Calculated properties

According to BLYP, orthorhombic Pt5Ag (Cmmm, orthorhombic) (cell parameters taken from Pt5Cu) has a N(E) within ~0.2 eV of EF of 1.212 states/eV per atom.
At the PBEsol+D3(BJ) level, hexagonal CaZnGe (P63mc, hexagonal) (at 0.5 GPa) shows a N(E) within ~0.2 eV of EF of 0.090 states/eV per atom.
According to GGA-PBEsol, cubic Mg3Ga (Pm-3m, cubic) has a N(E) within ~0.2 eV of EF of 0.382 states/eV per atom, an average electron speed at the Fermi level of 10.23 10⁵ m/s, a Hill-averaged shear modulus GH of 23.94 GPa, a Hill-averaged Young's modulus of 60.95 GPa, an elastic constant C11 of 71.60 GPa and an elastic constant C12 of 31.37 GPa.
According to LDA, cubic AlScIrPt (F-43m, cubic) has a N(E) within ~0.2 eV of EF of 0.572 states/eV per atom and an average electron speed at the Fermi level of 5.202 10⁵ m/s.
At the HSEsol level, hexagonal ditantalum nitride (Ta2N) (P63/mmc, hexagonal) (cell parameters taken from Re2N) shows a N(E) within ~0.2 eV of EF of 0.336 states/eV per atom.
According to rMS-RPBEl, cubic platinum digermanide (PtGe2) (Fm-3m, cubic) has a N(E) within ~0.2 eV of EF of 0.395 states/eV per atom and an average electron speed at the Fermi level of 7.774 10⁵ m/s.
According to AM05, trigonal HfTi2Cu3 (P-3m1, trigonal) has a N(E) within ~0.2 eV of EF of 1.048 states/eV per atom, a spin polarization near EF of 9.09 % and a maximum site-projected spin moment of 0.705 μ_B.
According to MGGAC, tetragonal ZrTi2AgN (P4/mmm, tetragonal) (under uniaxial strain of -1% in the [110] direction) has a N(E) within ~0.2 eV of EF of 0.786 states/eV per atom.